{"compound": "Ba2HgBi2 intermetallic", "space_group": "Ibam", "method": "PBE", "remark": "doubtful: it includes the strain energy of another functional's geometry", "enthalpy of formation [eV per atom]": -0.7}
{"compound": "NiCoGeSi", "space_group": "Pmn2_1", "system": "(0 1 0) surface plane, slab thickness = 10.6 Å", "method": "PET-OMat-S (machine-learned potential)", "E_surf [J m-2]": 1.8}
{"compound": "Sn2PbSSe2", "space_group": "P-3m1", "method": "PBE+SOC", "remark": "doubtful: the gap is so narrow that the bands may be inverted", "electron band mass [mₑ]": 0.10}
{"compound": "Cu3Au-type Ag3Au", "system": "(1 1 1) surface plane, slab thickness = 4.8 Å", "method": "PBE", "E_surf [J m-2]": 0.7}
{"compound": "gallium aluminum nitride (Ga2AlN3)", "space_group": "Imm2", "system": "(0 1 0) surface plane, slab thickness = 9.5 Å", "method": "PBE", "electron affinity χ [eV]": 3.8}
{"compound": "Sn4SSe7", "system": "neutral Se vacancy (site 7 of 7) in a sheet, 36-atom cell", "method": "r2SCAN", "WF [eV]": 5.1}
{"compound": "Mg8S3O5", "space_group": "C2", "method": "LDA", "O–neighbour distance averaged over the 4 closest atoms [angstrom]": 2.023, "S–neighbour distance averaged over the 4 closest atoms [angstrom]": 2.332}
{"compound": "GaIn2AsSb2", "space_group": "Imm2", "method": "PBEsol", "lowest optical phonon frequency at Γ (imaginary shown as negative) [cm⁻¹]": 40.84}
{"compound": "Mg3Bi intermetallic", "space_group": "Pm-3m", "method": "r2SCAN+D3(BJ)", "density of states N(E) averaged over approximately E_F ± 0.4 eV [states/eV per atom]": 0.346}
{"compound": "PbCdTe2", "space_group": "R-3m", "system": "(11-20) surface, 4.5 Å film", "method": "r2SCAN+rVV10", "ionization potential (IP) [eV]": 5.2}
{"compound": "Mn3Pd2Au", "space_group": "Cmmm", "method": "MACE-MPA-0 (machine-learned potential)", "remark": "doubtful: it relaxed to a cell whose proportions differ from the given one's by over 8%", "bulk modulus B_0 [GPa]": 136}
{"compound": "HgCd2S2Se", "space_group": "P3m1", "system": "(11-20) surface, 8.4 Å film", "method": "HSE06", "calculated E_g (direct) [eV]": 2.125}
{"compound": "TiNbCo6 intermetallic", "space_group": "P4/mmm", "method": "PET-OMat-S (machine-learned potential)", "volume per atom [Å^3/atom]": 12}
{"compound": "anatase IrO2", "space_group": "I4_1/amd", "system": "(0 0 1) surface plane, slab thickness = 4.8 Å", "method": "PBEsol", "density of states N(E) averaged over approximately E_F ± 0.2 eV [states/eV per atom]": 0.978}
{"compound": "Fe", "space_group": "Fm-3m", "method": "LDA", "remark": "doubtful", "density of states N(E) averaged over approximately E_F ± 0.2 eV [states/eV per atom]": 1.573, "mean Fermi velocity ⟨v_F⟩ [10⁵ m/s]": 3.890}
{"compound": "ordered Ga0.4Al0.6P0.8As0.2", "space_group": "Cm", "system": "neutral gallium vacancy (V(Ga)) (site 1 of 2), 30-atom simulation cell, with respect to the elemental phases", "method": "PBEsol", "defect formation enthalpy ΔH_f [eV]": 4.6}
{"compound": "Co", "system": "thin film exposing the (110) face, with a thickness of about 9 Å", "method": "LDA", "net spin moment [μB per atom]": 1.6}
{"compound": "ordered MoTe1.5S0.5", "space_group": "Cm", "method": "r2SCAN", "remark": "doubtful: it includes the strain energy of another functional's geometry", "enthalpy of formation [eV per atom]": -0.4}
{"compound": "PtRu2GaAl2 intermetallic", "space_group": "Cmmm", "system": "(1 0 0) surface plane, slab thickness = 8.5 Å", "method": "LDA", "WF [eV]": 4.9}
{"compound": "ordered Si0.5Ge0.4Sn0.1", "space_group": "R3m", "method": "PBEsol", "density of states N(E) averaged over approximately E_F ± 0.4 eV [states/eV per atom]": 0.104}
{"compound": "ZnCl2", "space_group": "R-3m", "system": "sheet, 4 layers", "method": "HSE06@PBE", "calculated E_g (direct) [eV]": 5.754}
{"compound": "tungsten nitride (WN)", "space_group": "P6_3/mmc", "system": "bismuth replacing tungsten (Bi(W)) (site 1 of 2), 25% Bi doping", "method": "LDA", "density of states N(E) averaged over approximately E_F ± 0.4 eV [states/eV per atom]": 0.354}
{"compound": "MoTaSeS3", "system": "isolated sheet", "method": "LDA", "calculated energy band gap [eV]": 0.0}
{"compound": "ordered Al0.5Ga1.5O3", "space_group": "Cm", "method": "PBEsol", "enthalpy of formation [eV per atom]": -2.3}
{"compound": "low cristobalite (SiO2)", "system": "(1 0 0) surface plane, slab thickness = 10.2 Å", "method": "LAK", "ionization potential (IP) [eV]": 7.4, "observed": "SiO2 (amorphous): ionisation energy = 9.4 eV"}
{"compound": "Sb2SeTe2", "space_group": "C2/m", "system": "(0 1 0) surface plane, slab thickness = 4.2 Å", "method": "PBE", "ionization potential (IP) [eV]": 4.5}
{"compound": "ordered Sn0.5Ge0.5Bi2Se4", "space_group": "Cm", "system": "isolated sheet, 1 monolayer", "method": "PBE+D3(BJ)", "remark": "doubtful", "WF [eV]": 5.6}
{"compound": "3C-SiC", "system": "germanium replacing carbon (Ge(C)), 1 out of 16", "method": "rVV10", "calculated largest spacing between adjacent energy levels near the Fermi level [eV]": 0.581, "calculated energy of the lowest unoccupied state relative to the highest occupied state [eV]": 0.581, "observed": "undoped SiC (3C, F-43m): band gap = 2.2 eV (298 K)"}
{"compound": "silver selenide (AgSe3)", "space_group": "Im-3m", "method": "r2SCAN", "remark": "doubtful", "density of states N(E) averaged over approximately E_F ± 0.4 eV [states/eV per atom]": 0.459}
{"compound": "zinc-blende CdSe", "space_group": "F-43m", "system": "(1 1 0) surface plane, slab thickness = 8.8 Å", "method": "HSE06@PBE", "electron affinity χ [eV]": 4.2, "observed": "CdSe (hexagonal, P63mc): electron affinity = 4.95 eV"}
{"compound": "wurtzite MgTe", "space_group": "P63mc", "system": "(10-10) surface, 4.0 Å film", "method": "PBE", "ionization potential (IP) [eV]": 5.8}
{"compound": "milotaite (PdSbSe)", "system": "(0 0 1) surface plane, slab thickness = 9.5 Å", "method": "PBE", "WF [eV]": 4.7}